Calculated properties

We ran transition-state theory on r2SCAN+rVV10 (no better than guessing on published processes) on the initial uptake of (tert-butyl)phosphine with no inhibitor on Si(110), with one H on each top Si atom versus amorphous SiO2 with 4.1 OH per nm² (at 10 Pa precursor) (remark: this method missed its lab check on sticking probabilities; first steps on ideal surfaces, not a film's selectivity; one patch of a glass that a learned potential made; the limits are for a further step that takes 1 s or no time; the slab has a lower form; this approach missed its lab check on selectivity; uptake on SiO2 may be too low) and found that its lower limit of log10 of the uptake rate on H-terminated Si(110) over that on SiO2 (400 °C) is 2.4, its lower limit of log10 of the uptake rate on H-terminated Si(110) over that on SiO2 (500 °C) is 2.3, its lower limit of log10 of the uptake rate on H-terminated Si(110) over that on SiO2 (600 °C) is 2.2, its upper limit of log10 of the uptake rate on H-terminated Si(110) over that on SiO2 (400 °C) is 6.3, its upper limit of log10 of the uptake rate on H-terminated Si(110) over that on SiO2 (500 °C) is 5.6 and its upper limit of log10 of the uptake rate on H-terminated Si(110) over that on SiO2 (600 °C) is 5.1.